Simulation summary

formula; system; method; remark; result
amorphous In-Ga-Zn oxide (In:Ga:Zn = 3:1:1); "O atom (bonded to 3 In and 1 Ga; 3.62 Å from the defect) at interstitial H (charge -1; as a hydroxyl; nearest metals In at 2.5 Å, Zn at 2.7 Å, In at 2.7 Å, In at 2.8 Å and Zn at 3.1 Å)"; HSE06 on r2SCAN geometries; "such values missed their lab check; a learned potential made the glass; it may ionize in a larger cell; metals trap two of the electrons, and in HSE06 such forms are almost never as stable as charge +1"; ¹⁷O QCC (C_Q) -3.73 MHz
amorphous InGaO_x (In/Ga = 1/1); "O atom (bonded to 1 In and 2 Ga; to 2 In and 2 Ga without the defect; 3.88 Å from the defect) at interstitial H (charge -1; as a hydroxyl; nearest metals Ga at 2.4 Å, Ga at 2.5 Å, Ga at 2.5 Å, Ga at 2.8 Å and In at 2.9 Å)"; DFT (r2SCAN); "such values missed their lab check; a learned potential made the glass; it may ionize in a larger cell; metals trap two of the electrons, and in HSE06 such forms are almost never as stable as charge +1; includes a lasting rearrangement of the glass"; "¹⁷O QCC (C_Q) 4.32 MHz; quadrupole asymmetry parameter η 0.72"
O at an interstitial site in amorphous In-Ga-Zn oxide (In:Ga:Zn = 1:3:6 at. ratio); at a site where it rests at charge 0 as a peroxide ion, with O bonded to Zn at 1.96 Å, Zn at 1.98 Å, and O bonded to Zn at 2.01 Å, Zn at 2.07 Å; HSE06 (relaxed in HSE06); "a learned potential made the glass; not checked against measurements, and a related check on crystals missed; one site in one model; includes a lasting rearrangement of the glass"; "Ec − ε(0/1−) 0.95 eV; ε(0/2−) − Ev 1.62 eV; ε(0/1−) − Ev 1.84 eV"
SnF2Br⁺ formation from gas-phase SnF3Br (e⁻ + SnF3Br → SnF2Br⁺ + F + 2e⁻); -; CCSD(T)//ωB97X-D3(BJ); not checked against measurements; 0 K thermochemical limit for the reaction 13.93 eV
amorphous SiO2 surface at a coverage of 4.1 OH per nm²; "surface Si atom (bonded to 3 O, and to S of the adsorbate; 1.7 Å below the adsorbate-free surface's top heavy atom) beside the adsorbed product of the step OH* + EtSH → SEt* + H2O, coverage 0.69 per nm²"; r2SCAN+rVV10; "one small patch, and a learned potential made the glass; the surface is metastable, as it has a lower form; the product may have lower forms"; "smallest bonded Si–O distance 1.61 angstrom; max. Si-O bond distance 1.65 angstrom; surface–adsorbate Si–S bond length 2.10 angstrom"
bare W(110); "reaction Hf(NMe2)4 → C8H23HfN4* + H* (by C-H scission; Hf(NMe2)4 = tetrakis(dimethylamido)hafnium) at a full inhibitor layer of benzotriazole (bound by benzotriazole → C6H5N3*; 2.0 per nm²), less one molecule per cell,, 1.48 nm² cell"; optB88-vdW//r2SCAN+rVV10; not checked against measurements; "apparent activation energy relative to the separated reactants -1.28 eV; barrier height measured from the adsorbed state 0.55 eV; inhibitor-induced shift in transition-state energy (inhibited minus uninhibited surface, each at its best site) 1.65 eV; final-state energy with products adsorbed, relative to reactants at infinite separation -2.45 eV"
bond scission in CH3CC* to give CH3C* and a carbon adatom on the Al-terminated (110) facet of γ-TiAl; -; optB88-vdW//rev-vdW-DF2; the same calculation in rev-vdW-DF2 missed its lab check; activation energy from the adsorbed reactant 1.16 eV
H at the (10-11)[1-210] symmetric tilt grain boundary of hcp Ru; most stable interstitial site, one solute atom per 0.66 nm²; DFT (r2SCAN); this method missed its lab check; segregation energy from interstitial solution in bulk ruthenium (negative when the solute is bound) -0.06 eV